Task: estimate the r2SCAN+rVV10 result for tetragonal Tl2ReBr2Cl4 (space group I4/mmm).
Answer: formation energy -1.01 eV/atom

Q: What does r2SCAN give for monoclinic Sr3MgIn3 (space group C2/m)?
A: The formation energy is -0.48 eV/atom.

Q: What does r2SCAN+rVV10 give for rhombohedral CaZrBi2 (space group R-3m)?
A: The formation energy is -0.74 eV/atom.

Task: estimate the r2SCAN result for Cu2MgRh4S8 (space group R-3m).
Answer: formation energy -0.65 eV/atom

Q: What does r2SCAN give for La3PN5 (space group I4/mcm)?
A: The formation energy is -1.39 eV/atom.

Task: estimate the r2SCAN+rVV10 result for As2O3 (space group P21).
Answer: formation energy -1.29 eV/atom
In the lab, As2O3 (phase not stated) shows a formation enthalpy of -657 kJ/mol (298 K).

Task: estimate the r2SCAN result for BaIn2HfF8 (space group P2/m).
Answer: formation energy -3.28 eV/atom

Task: estimate the r2SCAN result for hexagonal CsPdH3 (space group P63/mmc).
Answer: formation energy -0.24 eV/atom

Task: estimate the r2SCAN result for hexagonal ordered SrZnSn0.5Si0.5 (space group P-6m2).
Answer: formation energy -0.54 eV/atom

Task: estimate the r2SCAN result for ZrNi5Zn7 (space group Imm2).
Answer: formation energy -0.26 eV/atom

Q: What does r2SCAN give for C15 ThMg2?
A: The formation energy is 0.00 eV/atom.
In experiments on ThMg2 (phase not stated), the formation enthalpy is -7.5 kcal/mol (298 K).

Task: estimate the r2SCAN result for monoclinic ordered Sn0.5Si3.5N5 (space group Pc).
Answer: formation energy -1.06 eV/atom

Q: What does r2SCAN+U give for monoclinic Li4NiFeO6 (space group C2)?
A: The formation energy is -1.72 eV/atom.

Q: What does r2SCAN give for rhombohedral BaRh2Zn (space group R3m)?
A: The formation energy is -0.32 eV/atom.

Task: estimate the r2SCAN result for tetragonal Tl3Cu2MgF9 (space group P4/mmm).
Answer: formation energy -2.27 eV/atom

Q: What does r2SCAN give for orthorhombic Pu(HF2)F2 (space group Cmcm)?
A: The formation energy is -3.29 eV/atom.

Task: estimate the r2SCAN result for monoclinic LiGd(CN2)2 (space group P21/m).
Answer: formation energy -0.84 eV/atom

Q: What does r2SCAN+rVV10 give for triclinic C12H15ClN2OS (space group P-1)?
A: The formation energy is -0.13 eV/atom.

Q: What does r2SCAN give for monoclinic Ba5PdN (space group C2/c)?
A: The formation energy is -0.39 eV/atom.

Q: What does r2SCAN+rVV10 give for Bi6SnTe10 (space group R-3m)?
A: The formation energy is -0.27 eV/atom.
When it is measured, the formation enthalpy is -338.6 kJ/mol (298 K, EMF).

Task: estimate the r2SCAN result for cubic Ni2AuSn (space group Fm-3m).
Answer: formation energy -0.06 eV/atom

Q: What does r2SCAN give for Sr2Au4ZnGe3 (space group P-4m2)?
A: The formation energy is -0.54 eV/atom.

Task: estimate the r2SCAN result for rhombohedral CaGa2O(BO3)2 (space group R32).
Answer: formation energy -2.53 eV/atom

Q: What does r2SCAN+U+rVV10 give for hexagonal Tl3V2Br9 (space group P63/mmc)?
A: The formation energy is -1.02 eV/atom.